Computed values

* diffusion of Rh atoms along a Σ9 (114)/[1-10] symmetric tilt grain boundary in FCC Rh: r2SCAN (remark: this method missed its lab check) migration barrier of the Rh vacancy (along [1-10]) 0.89 eV, migration barrier of the Rh vacancy (along [22-1]) 1.35 eV, migration barrier of the Rh self-interstitial (along [1-10]) 0.05 eV, migration barrier of the Rh self-interstitial (along [22-1]) 0.32 eV